Computed values

r2SCAN meta-GGA gives Al2BiAs [I-42d] a clamped-ion permittivity ε∞ computed with the r2SCAN functional of 10.69.

r2SCAN meta-GGA gives RbH2I3O9 [P1] a clamped-ion permittivity ε∞ computed with the r2SCAN functional of 3.66.

r2SCAN meta-GGA gives Mg7HgCd8Te8Se8 [P1] a clamped-ion permittivity ε∞ computed with the r2SCAN functional of 6.03.

r2SCAN meta-GGA predicts that olivine-type LiScSiO4 has a clamped-ion permittivity ε∞ computed with the r2SCAN functional of 3.24.

r2SCAN meta-GGA gives GaAs a clamped-ion permittivity ε∞ computed with the r2SCAN functional of 11.46. Experimentally, it has an electronic permittivity of 11.1 (300 K).

r2SCAN meta-GGA gives chalcopyrite BeSiAs2 a clamped-ion permittivity ε∞ computed with the r2SCAN functional of 9.63.

r2SCAN meta-GGA predicts that ScNbO4 [C2/c] has a clamped-ion permittivity ε∞ computed with the r2SCAN functional of 5.16.

r2SCAN meta-GGA predicts that RbCu2VS4 [Ama2] has a clamped-ion permittivity ε∞ computed with the r2SCAN functional of 5.40.

r2SCAN meta-GGA predicts that beta-TaON has a clamped-ion permittivity ε∞ computed with the r2SCAN functional of 7.89.

r2SCAN meta-GGA gives Sr3Ga4O9 [P-1] a clamped-ion permittivity ε∞ computed with the r2SCAN functional of 3.11.

r2SCAN meta-GGA predicts that chalcopyrite AgGaTe2 has a clamped-ion permittivity ε∞ computed with the r2SCAN functional of 9.99. As measured, it has an electronic permittivity of 11.86 (in the basal plane, 300 K).

r2SCAN meta-GGA predicts that CaZrGeO5 [P-1] has a clamped-ion permittivity ε∞ computed with the r2SCAN functional of 3.65.

r2SCAN meta-GGA gives MgCd3Se4 [Pmn21] a clamped-ion permittivity ε∞ computed with the r2SCAN functional of 5.65.

r2SCAN meta-GGA gives LiNO3 [R-3c] a clamped-ion permittivity ε∞ computed with the r2SCAN functional of 2.56.

r2SCAN meta-GGA predicts that Pb3O4 [P42/mbc] has a clamped-ion permittivity ε∞ computed with the r2SCAN functional of 5.26.

r2SCAN meta-GGA gives Na2SiP2 [Ibam] a clamped-ion permittivity ε∞ computed with the r2SCAN functional of 5.99.

r2SCAN meta-GGA gives BeO [P42/mnm] a clamped-ion permittivity ε∞ computed with the r2SCAN functional of 2.88. Experimentally, BeO (P63mc) has an electronic permittivity of 3 (optical dielectric constant).

r2SCAN meta-GGA gives BiIn24Al7N32 [P1] a clamped-ion permittivity ε∞ computed with the r2SCAN functional of 6.88.

r2SCAN meta-GGA gives anti-Ruddlesden-Popper Sr4P2O [I4/mmm] a clamped-ion permittivity ε∞ computed with the r2SCAN functional of 6.33.

r2SCAN meta-GGA gives breyite (CaSiO3) a clamped-ion permittivity ε∞ computed with the r2SCAN functional of 2.80.

r2SCAN meta-GGA predicts that ilmenite NaBiO3 [R-3] has a clamped-ion permittivity ε∞ computed with the r2SCAN functional of 4.20.

r2SCAN meta-GGA gives CaMgF4 [C2/c] a clamped-ion permittivity ε∞ computed with the r2SCAN functional of 2.08.

r2SCAN meta-GGA gives Pb3ZnNb2O9 [Cm] a clamped-ion permittivity ε∞ computed with the r2SCAN functional of 5.91.

r2SCAN meta-GGA gives ScInS3 [I41md] a clamped-ion permittivity ε∞ computed with the r2SCAN functional of 6.36.